First-principles data

1. Pt2Pd3 (001) (Immm), film thickness 20.9 Å: DFT-PBE surface energy per unit area 1.63 J/m2
2. CoAuSe4 (010) (P21/c), film thickness 6.0 Å: DFT-r2SCAN (remark: doubtful: it includes the strain energy of another functional's geometry) surface energy per unit area 0.37 J/m2
3. ZrTi2N2O (110) (I4mm), film thickness 8.7 Å: PET-OMAD-S (machine-learned potential) surface energy per unit area 1.04 J/m2
4. In2AsSb (010) (Cm), film thickness 8.5 Å: DFT-PBE (remark: doubtful: it includes the strain energy of another functional's geometry) surface energy per unit area 0.29 J/m2
5. Pt2GeSi (100) (Pmn21), film thickness 5.5 Å: DFT-PBEsol (remark: doubtful: it includes the strain energy of another functional's geometry) surface energy per unit area 1.58 J/m2
6. vanadium aluminium carbide MAX phase (10-10), film thickness 5.0 Å: DFT (LDA) (remark: doubtful: it includes the strain energy of another functional's geometry) surface energy per unit area 3.36 J/m2
7. InGaSb2 (100) (Pmn21), film thickness 8.8 Å: DFT-r2SCAN (remark: doubtful: it includes the strain energy of another functional's geometry) surface energy per unit area 0.40 J/m2
8. Bi2Sb2SeTe5 (010) (Cm), film thickness 4.3 Å: PET-OMAD-S (machine-learned potential) surface energy per unit area 0.27 J/m2